Simulation summary

With r2SCAN+rVV10, we obtain for NbTeCl3OF4 (Cm) a shear modulus of 16 GPa and a Young's modulus of 39 GPa. With r2SCAN+rVV10, we obtain for Ga2InP3 (Imm2, no. 44) a shear modulus of 48 GPa and a Young's modulus of 120 GPa. With r2SCAN, we obtain for In5NiPd4 (P4/mmm, no. 123) a shear modulus of 35 GPa and a Young's modulus of 97 GPa. Calculations on C2S3Sc5 (R-3m, no. 166) with r2SCAN yield a shear modulus of 90 GPa and a Young's modulus of 218 GPa.